{"compound": "Mg1 Se2 Zn1", "space_group": "P4̄m2, no. 115", "system": "K atom occupying a Zn lattice site, ordered phase of the alloy", "method": "DD-RSH-CAM", "remark": "a lower state may be missing; a further charge may be stable; this method missed its lab check", "highest stable charge q [e]": 2, "lowest stable charge state [e]": -1}
{"compound": "HfZrO4", "space_group": "P-1", "system": "interstitial Au, an ordered alloy", "method": "DD-RSH-CAM", "remark": "a further charge may be stable; a lower state may be missing; the carriers may be the host's own; this method missed its lab check", "highest stable charge q [e]": 3, "lowest stable charge state [e]": -1}
{"compound": "ordered AlSb0.125As0.875", "space_group": "F-43m", "system": "point defect B_Sb, atomically ordered alloy", "method": "DFT-HSE06", "remark": "a further charge may be stable", "highest stable charge q [e]": 0.00, "lowest stable charge state [e]": -2}
{"compound": "Al7BN8", "space_group": "Cm", "system": "point defect Be_Al, atomically ordered alloy, substitution at the 4b Wyckoff site, 4 neighbouring N atoms, average site–N distance 1.90 Å", "method": "r2SCAN with HSE06 band edges", "remark": "this method missed its lab check", "highest stable charge q [e]": 2, "lowest stable charge state [e]": -1}
{"compound": "zinc-blende gallium antimonide", "system": "point defect Ba_Ga", "method": "DD-RSH-CAM", "remark": "this method missed its lab check", "highest stable charge q [e]": 1, "lowest stable charge state [e]": -1}
{"compound": "cubic strontium titanate", "system": "point defect Er_Sr", "method": "r2SCAN with HSE06 band edges", "remark": "a further charge may be stable; this method missed its lab check", "highest stable charge q [e]": 1, "lowest stable charge state [e]": 0.00}
{"compound": "ordered In0.5Al0.5P", "space_group": "P-4m2", "system": "point defect Mg_i", "method": "r2SCAN with HSE06 band edges", "remark": "a further charge may be stable; a lower state may be missing", "highest stable charge q [e]": 2}
{"compound": "tetragonal barium titanate", "space_group": "P4mm", "system": "point defect As_O, lattice site of multiplicity 1 and Wyckoff letter b, bonded to 2 Ti, bond lengths averaging 2.05 Å", "method": "DFT-HSE06", "remark": "the perfect host is probably unstable at 0 K; a further charge may be stable; not checked against measurements", "highest stable charge q [e]": 7}
{"compound": "ferroelectric LiNbO3", "space_group": "R3c", "system": "K on Li's site", "method": "r2SCAN with HSE06 band edges", "remark": "the carriers may be the host's own; a charge may not be stable; a further charge may be stable", "highest stable charge q [e]": 4}